First-principles data

With r2SCAN, we obtain for ordered ZnTe$_{0.8}$S$_{0.2}$ [Imm2, no. 44] a BTE-calculated LTC along the a axis at room temperature using r2SCAN of 9.49 W/m-K, a BTE-calculated b-direction phonon thermal conductivity κ$_{ph}$ at room temperature in r2SCAN of 7.68 W/m-K, a κ$_{ph}$ ∥ c (300 K, BTE, r2SCAN) of 8.54 W/m-K, a κ-weighted median phonon MFP (r2SCAN, BTE, 300 K) of 183.8 nm, a mean κ$_{lat}$ at room temperature with no phonon–isotope scattering (r2SCAN phonon BTE) of 8.81 W/m-K and a 4ph scattering rate Γ$_{4ph}$ normalised by the total rate for heat-carrying modes at room temperature (BTE with r2SCAN force constants) of 14.0 %.
With r2SCAN, we obtain for potassium metaantimonate [R$\bar{3}$, no. 148] a BTE-calculated LTC along the a axis at room temperature using r2SCAN of 8.13 W/m-K, a BTE-calculated b-direction phonon thermal conductivity κ$_{ph}$ at room temperature in r2SCAN of 8.13 W/m-K, a κ$_{ph}$ ∥ c (300 K, BTE, r2SCAN) of 2.73 W/m-K, a κ-weighted median phonon MFP (r2SCAN, BTE, 300 K) of 36.4 nm, a mean κ$_{lat}$ at room temperature with no phonon–isotope scattering (r2SCAN phonon BTE) of 6.36 W/m-K and a four-phonon contribution to the total scattering rate of heat-carrying phonons at room temperature (r2SCAN) of 5.7 %.
With r²SCAN+rVV10, we obtain for AgAlTe2 [I-42d] a BTE-calculated LTC along the a axis at room temperature using r2SCAN of 1.58 W/m-K, a BTE-calculated b-direction phonon thermal conductivity κ$_{ph}$ at room temperature in r2SCAN of 1.58 W/m-K, a κ$_{ph}$ ∥ c (300 K, BTE, r2SCAN) of 1.44 W/m-K, a κ-weighted median phonon MFP (r2SCAN, BTE, 300 K) of 50.0 nm, a mean κ$_{lat}$ at room temperature with no phonon–isotope scattering (r2SCAN phonon BTE) of 1.54 W/m-K and a 4ph scattering rate Γ$_{4ph}$ normalised by the total rate for heat-carrying modes at room temperature (BTE with r2SCAN force constants) of 25.8 %.
With r2SCAN, we obtain for AgCuHgSnTe$_{4}$ [I$\bar{4}$, no. 82] (remark: without scattering by electrons) a BTE-calculated LTC along the a axis at room temperature using r2SCAN of 1.55 W/m-K, a BTE-calculated b-direction phonon thermal conductivity κ$_{ph}$ at room temperature in r2SCAN of 1.55 W/m-K, a κ$_{ph}$ ∥ c (300 K, BTE, r2SCAN) of 1.39 W/m-K, a mean κ$_{lat}$ at room temperature with no phonon–isotope scattering (r2SCAN phonon BTE) of 1.51 W/m-K and a largest principal value of the r2SCAN BTE lattice thermal conductivity tensor at room temperature of 1.55 W/m-K.
Calculations on BaCu$_{2}$GeSe$_{4}$ [P3$_{1}$21, no. 152] with r2SCAN yield a BTE-calculated LTC along the a axis at room temperature using r2SCAN of 1.38 W/m-K, a BTE-calculated b-direction phonon thermal conductivity κ$_{ph}$ at room temperature in r2SCAN of 1.38 W/m-K, a κ$_{ph}$ ∥ c (300 K, BTE, r2SCAN) of 1.43 W/m-K, a κ-weighted median phonon MFP (r2SCAN, BTE, 300 K) of 52.9 nm, a mean κ$_{lat}$ at room temperature with no phonon–isotope scattering (r2SCAN phonon BTE) of 1.40 W/m-K and a 4ph scattering rate Γ$_{4ph}$ normalised by the total rate for heat-carrying modes at room temperature (BTE with r2SCAN force constants) of 6.9 %.
With r2SCAN, we obtain for ordered Cd$_{0.25}$Zn$_{0.75}$S [P$\bar{4}$3m, no. 215] a BTE-calculated LTC along the a axis at room temperature using r2SCAN of 14.98 W/m-K, a BTE-calculated b-direction phonon thermal conductivity κ$_{ph}$ at room temperature in r2SCAN of 14.98 W/m-K, a κ$_{ph}$ ∥ c (300 K, BTE, r2SCAN) of 14.98 W/m-K, a κ-weighted median phonon MFP (r2SCAN, BTE, 300 K) of 234.7 nm, a mean κ$_{lat}$ at room temperature with no phonon–isotope scattering (r2SCAN phonon BTE) of 15.75 W/m-K and a 4ph scattering rate Γ$_{4ph}$ normalised by the total rate for heat-carrying modes at room temperature (BTE with r2SCAN force constants) of 18.6 %.
Calculations on Hg2GeSiP4 [I-4] with r2SCAN yield a BTE-calculated LTC along the a axis at room temperature using r2SCAN of 2.70 W/m-K, a BTE-calculated b-direction phonon thermal conductivity κ$_{ph}$ at room temperature in r2SCAN of 2.70 W/m-K, a κ$_{ph}$ ∥ c (300 K, BTE, r2SCAN) of 2.39 W/m-K, a κ-weighted median phonon MFP (r2SCAN, BTE, 300 K) of 85.3 nm, a mean κ$_{lat}$ at room temperature with no phonon–isotope scattering (r2SCAN phonon BTE) of 2.65 W/m-K and a 4ph scattering rate Γ$_{4ph}$ normalised by the total rate for heat-carrying modes at room temperature (BTE with r2SCAN force constants) of 26.0 %.
Calculations on Ga$_{4}$SnSb$_{2}$Se [I$\bar{4}$2m, no. 121] with r²SCAN+rVV10 yield a BTE-calculated LTC along the a axis at room temperature using r2SCAN of 11.67 W/m-K, a BTE-calculated b-direction phonon thermal conductivity κ$_{ph}$ at room temperature in r2SCAN of 11.67 W/m-K, a κ$_{ph}$ ∥ c (300 K, BTE, r2SCAN) of 9.67 W/m-K, a κ-weighted median phonon MFP (r2SCAN, BTE, 300 K) of 153.6 nm, a mean κ$_{lat}$ at room temperature with no phonon–isotope scattering (r2SCAN phonon BTE) of 11.20 W/m-K and a 4ph scattering rate Γ$_{4ph}$ normalised by the total rate for heat-carrying modes at room temperature (BTE with r2SCAN force constants) of 13.0 %.
With r2SCAN, we obtain for orthorhombic distrontium silicide a BTE-calculated LTC along the a axis at room temperature using r2SCAN of 1.39 W/m-K, a BTE-calculated b-direction phonon thermal conductivity κ$_{ph}$ at room temperature in r2SCAN of 1.65 W/m-K, a κ$_{ph}$ ∥ c (300 K, BTE, r2SCAN) of 1.51 W/m-K, a κ-weighted median phonon MFP (r2SCAN, BTE, 300 K) of 15.8 nm, a mean κ$_{lat}$ at room temperature with no phonon–isotope scattering (r2SCAN phonon BTE) of 1.53 W/m-K and a 4ph scattering rate Γ$_{4ph}$ normalised by the total rate for heat-carrying modes at room temperature (BTE with r2SCAN force constants) of 9.4 %.
With r2SCAN, we obtain for calcium metavanadate [C2/m, no. 12] a BTE-calculated LTC along the a axis at room temperature using r2SCAN of 2.09 W/m-K, a BTE-calculated b-direction phonon thermal conductivity κ$_{ph}$ at room temperature in r2SCAN of 6.77 W/m-K, a κ$_{ph}$ ∥ c (300 K, BTE, r2SCAN) of 3.56 W/m-K, a κ-weighted median phonon MFP (r2SCAN, BTE, 300 K) of 6.7 nm, a mean κ$_{lat}$ at room temperature with no phonon–isotope scattering (r2SCAN phonon BTE) of 4.09 W/m-K and a 4ph scattering rate Γ$_{4ph}$ normalised by the total rate for heat-carrying modes at room temperature (BTE with r2SCAN force constants) of 20.9 %.
Calculations on Cd2GeSe4 [I-42m] with r²SCAN+rVV10 yield a BTE-calculated LTC along the a axis at room temperature using r2SCAN of 2.35 W/m-K, a BTE-calculated b-direction phonon thermal conductivity κ$_{ph}$ at room temperature in r2SCAN of 2.35 W/m-K, a κ$_{ph}$ ∥ c (300 K, BTE, r2SCAN) of 3.55 W/m-K, a κ-weighted median phonon MFP (r2SCAN, BTE, 300 K) of 68.1 nm, a mean κ$_{lat}$ at room temperature with no phonon–isotope scattering (r2SCAN phonon BTE) of 2.78 W/m-K and a 4ph scattering rate Γ$_{4ph}$ normalised by the total rate for heat-carrying modes at room temperature (BTE with r2SCAN force constants) of 15.9 %.
With r2SCAN, we obtain for Na$_{5}$UO$_{5}$ [C2/m, no. 12] (remark: without scattering by spins) a BTE-calculated LTC along the a axis at room temperature using r2SCAN of 5.57 W/m-K, a BTE-calculated b-direction phonon thermal conductivity κ$_{ph}$ at room temperature in r2SCAN of 6.52 W/m-K, a κ$_{ph}$ ∥ c (300 K, BTE, r2SCAN) of 4.77 W/m-K, a mean κ$_{lat}$ at room temperature with no phonon–isotope scattering (r2SCAN phonon BTE) of 5.51 W/m-K and a largest principal value of the r2SCAN BTE lattice thermal conductivity tensor at room temperature of 6.52 W/m-K.
With r2SCAN, we obtain for Ba$_{2}$VN$_{3}$ [Cmce, no. 64] a BTE-calculated LTC along the a axis at room temperature using r2SCAN of 2.94 W/m-K, a BTE-calculated b-direction phonon thermal conductivity κ$_{ph}$ at room temperature in r2SCAN of 1.39 W/m-K, a κ$_{ph}$ ∥ c (300 K, BTE, r2SCAN) of 1.82 W/m-K, a κ-weighted median phonon MFP (r2SCAN, BTE, 300 K) of 9.9 nm, a mean κ$_{lat}$ at room temperature with no phonon–isotope scattering (r2SCAN phonon BTE) of 2.06 W/m-K and a 4ph scattering rate Γ$_{4ph}$ normalised by the total rate for heat-carrying modes at room temperature (BTE with r2SCAN force constants) of 14.1 %.
With r2SCAN, we obtain for Ca$_{3}$ZnS$_{4}$ [P$\bar{4}$3m, no. 215] a BTE-calculated LTC along the a axis at room temperature using r2SCAN of 5.53 W/m-K, a BTE-calculated b-direction phonon thermal conductivity κ$_{ph}$ at room temperature in r2SCAN of 5.53 W/m-K, a κ$_{ph}$ ∥ c (300 K, BTE, r2SCAN) of 5.53 W/m-K, a κ-weighted median phonon MFP (r2SCAN, BTE, 300 K) of 19.1 nm, a mean κ$_{lat}$ at room temperature with no phonon–isotope scattering (r2SCAN phonon BTE) of 5.60 W/m-K and a 4ph scattering rate Γ$_{4ph}$ normalised by the total rate for heat-carrying modes at room temperature (BTE with r2SCAN force constants) of 9.0 %.
Calculations on CsScTe$_{2}$ [R$\bar{3}$m, no. 166] with r2SCAN yield a BTE-calculated LTC along the a axis at room temperature using r2SCAN of 2.11 W/m-K, a BTE-calculated b-direction phonon thermal conductivity κ$_{ph}$ at room temperature in r2SCAN of 2.11 W/m-K, a κ$_{ph}$ ∥ c (300 K, BTE, r2SCAN) of 1.63 W/m-K, a κ-weighted median phonon MFP (r2SCAN, BTE, 300 K) of 11.6 nm, a mean κ$_{lat}$ at room temperature with no phonon–isotope scattering (r2SCAN phonon BTE) of 1.96 W/m-K and a 4ph scattering rate Γ$_{4ph}$ normalised by the total rate for heat-carrying modes at room temperature (BTE with r2SCAN force constants) of 10.2 %.
With r2SCAN, we obtain for Cu2TiSe3 [C2/m] a BTE-calculated LTC along the a axis at room temperature using r2SCAN of 2.11 W/m-K, a BTE-calculated b-direction phonon thermal conductivity κ$_{ph}$ at room temperature in r2SCAN of 2.87 W/m-K, a κ$_{ph}$ ∥ c (300 K, BTE, r2SCAN) of 1.74 W/m-K, a κ-weighted median phonon MFP (r2SCAN, BTE, 300 K) of 51.1 nm, a mean κ$_{lat}$ at room temperature with no phonon–isotope scattering (r2SCAN phonon BTE) of 2.28 W/m-K and a 4ph scattering rate Γ$_{4ph}$ normalised by the total rate for heat-carrying modes at room temperature (BTE with r2SCAN force constants) of 8.7 %.
As measured, Cu2S (phase not stated) has a thermal conductivity of 0.00418 W/(cm K), or 0.418 W/(m K) (293.2 K) and a thermal conductivity of 0.00418 W/(cm K) (293.2 K, electrical conductivity 370 S/cm). Calculations on Cu2S [P43212] with r2SCAN yield a BTE-calculated LTC along the a axis at room temperature using r2SCAN of 1.19 W/m-K, a BTE-calculated b-direction phonon thermal conductivity κ$_{ph}$ at room temperature in r2SCAN of 1.19 W/m-K, a κ$_{ph}$ ∥ c (300 K, BTE, r2SCAN) of 0.90 W/m-K, a κ-weighted median phonon MFP (r2SCAN, BTE, 300 K) of 12.3 nm, a mean κ$_{lat}$ at room temperature with no phonon–isotope scattering (r2SCAN phonon BTE) of 1.10 W/m-K and a 4ph scattering rate Γ$_{4ph}$ normalised by the total rate for heat-carrying modes at room temperature (BTE with r2SCAN force constants) of 16.8 %.
Calculations on RbCu3Se2 [P-3m1] with r2SCAN yield a BTE-calculated LTC along the a axis at room temperature using r2SCAN of 1.13 W/m-K, a BTE-calculated b-direction phonon thermal conductivity κ$_{ph}$ at room temperature in r2SCAN of 1.13 W/m-K, a κ$_{ph}$ ∥ c (300 K, BTE, r2SCAN) of 0.81 W/m-K, a κ-weighted median phonon MFP (r2SCAN, BTE, 300 K) of 6.5 nm, a mean κ$_{lat}$ at room temperature with no phonon–isotope scattering (r2SCAN phonon BTE) of 1.03 W/m-K and a 4ph scattering rate Γ$_{4ph}$ normalised by the total rate for heat-carrying modes at room temperature (BTE with r2SCAN force constants) of 17.8 %.
With r2SCAN, we obtain for Zr3SiO8 [P-43m] a BTE-calculated LTC along the a axis at room temperature using r2SCAN of 7.43 W/m-K, a BTE-calculated b-direction phonon thermal conductivity κ$_{ph}$ at room temperature in r2SCAN of 7.43 W/m-K, a κ$_{ph}$ ∥ c (300 K, BTE, r2SCAN) of 7.43 W/m-K, a κ-weighted median phonon MFP (r2SCAN, BTE, 300 K) of 29.4 nm, a mean κ$_{lat}$ at room temperature with no phonon–isotope scattering (r2SCAN phonon BTE) of 7.50 W/m-K and a 4ph scattering rate Γ$_{4ph}$ normalised by the total rate for heat-carrying modes at room temperature (BTE with r2SCAN force constants) of 6.1 %.
With r2SCAN, we obtain for CuIn$_{2}$AsTe$_{2}$ [I$\bar{4}$m2, no. 119] (remark: without scattering by electrons) a BTE-calculated LTC along the a axis at room temperature using r2SCAN of 9.71 W/m-K, a BTE-calculated b-direction phonon thermal conductivity κ$_{ph}$ at room temperature in r2SCAN of 9.71 W/m-K, a κ$_{ph}$ ∥ c (300 K, BTE, r2SCAN) of 6.70 W/m-K, a mean κ$_{lat}$ at room temperature with no phonon–isotope scattering (r2SCAN phonon BTE) of 8.80 W/m-K and a largest principal value of the r2SCAN BTE lattice thermal conductivity tensor at room temperature of 9.71 W/m-K.
With r2SCAN, we obtain for Al$_{4}$SiO$_{8}$ [C2/m, no. 12] a BTE-calculated LTC along the a axis at room temperature using r2SCAN of 17.18 W/m-K, a BTE-calculated b-direction phonon thermal conductivity κ$_{ph}$ at room temperature in r2SCAN of 41.43 W/m-K, a κ$_{ph}$ ∥ c (300 K, BTE, r2SCAN) of 22.59 W/m-K, a κ-weighted median phonon MFP (r2SCAN, BTE, 300 K) of 50.2 nm, a mean κ$_{lat}$ at room temperature with no phonon–isotope scattering (r2SCAN phonon BTE) of 27.85 W/m-K and a 4ph scattering rate Γ$_{4ph}$ normalised by the total rate for heat-carrying modes at room temperature (BTE with r2SCAN force constants) of 3.4 %.
Calculations on Cu$_{3}$In$_{2}$GaSe$_{6}$ [C2, no. 5] with r²SCAN+rVV10 yield a BTE-calculated LTC along the a axis at room temperature using r2SCAN of 5.60 W/m-K, a BTE-calculated b-direction phonon thermal conductivity κ$_{ph}$ at room temperature in r2SCAN of 5.82 W/m-K, a κ$_{ph}$ ∥ c (300 K, BTE, r2SCAN) of 6.08 W/m-K, a κ-weighted median phonon MFP (r2SCAN, BTE, 300 K) of 212.7 nm, a mean κ$_{lat}$ at room temperature with no phonon–isotope scattering (r2SCAN phonon BTE) of 5.84 W/m-K and a 4ph share of heat-carrying phonon scattering at room temperature in vdW-corrected r2SCAN of 16.1 %.
Calculations on SrZn$_{2}$N$_{2}$ [P$\bar{3}$m1, no. 164] with r2SCAN yield a BTE-calculated LTC along the a axis at room temperature using r2SCAN of 8.40 W/m-K, a BTE-calculated b-direction phonon thermal conductivity κ$_{ph}$ at room temperature in r2SCAN of 8.40 W/m-K, a κ$_{ph}$ ∥ c (300 K, BTE, r2SCAN) of 8.94 W/m-K, a κ-weighted median phonon MFP (r2SCAN, BTE, 300 K) of 30.7 nm, a mean κ$_{lat}$ at room temperature with no phonon–isotope scattering (r2SCAN phonon BTE) of 8.79 W/m-K and a 4ph scattering rate Γ$_{4ph}$ normalised by the total rate for heat-carrying modes at room temperature (BTE with r2SCAN force constants) of 7.5 %.
With r²SCAN+rVV10, we obtain for NbSe4 [P-1] (remark: without scattering by electrons) a BTE-calculated LTC along the a axis at room temperature using r2SCAN of 1.52 W/m-K, a BTE-calculated b-direction phonon thermal conductivity κ$_{ph}$ at room temperature in r2SCAN of 1.72 W/m-K, a κ$_{ph}$ ∥ c (300 K, BTE, r2SCAN) of 12.35 W/m-K, a mean κ$_{lat}$ at room temperature with no phonon–isotope scattering (r2SCAN phonon BTE) of 5.11 W/m-K and a largest principal value of the r2SCAN BTE lattice thermal conductivity tensor at room temperature of 12.35 W/m-K.